Q: What does r2SCAN give for tetragonal Ca2Ir4Ga3Ge (space group P-4m2)?
A: The reflectance (450 nm) is 57 %, the reflectance (550 nm) is 60 %, the reflectance (633 nm) is 59 % and the reflectance (650 nm) is 58 %.